With DFT (PBE), we obtain for anatase HfO2 a static dielectric constant κ of 13. Measurements on HfO2 (phase not stated) find a static permittivity of 25 (gate dielectric).
Calculations on palladium platinum arsenide (PdPtAs4) (space group P-1) (1/1 SL) with DFT (PBEsol) (remark: doubtful) yield a static dielectric constant κ of 31.
With DFT (PBE), we obtain for Al2SbAs (space group P-4m2) (1/1 SL) (remark: doubtful) a static dielectric constant κ of 13.
Calculations on platinum arsenide (PtAs2) (space group C2/c) with DFT (PBEsol) (remark: doubtful) yield a static dielectric constant κ of 28.